Computed values

VMoMnFeAl (R3m, no. 160), neutral Mn vacancy (Vac$_\text{Mn}$), 35 atoms per supercell, pure elements as reference by SCAN+rVV10 (remark: doubtful: it includes the strain energy of another functional's geometry) => formation enthalpy 2.09 eV